Task: estimate the r2SCAN result for TiRhPdGe (I-4m2).
Answer: unscreened free-electron (Drude) plasma energy 3.03 eV, minimum principal-axis bare plasma energy ħω_p,min 2.93 eV, lowest plasmon energy 14.01 eV, solar absorptance at zero transmittance 46 %, luminous transmittance of a 10 nm thick film 18 % and spectral width of the hyperbolic regime 0.00 eV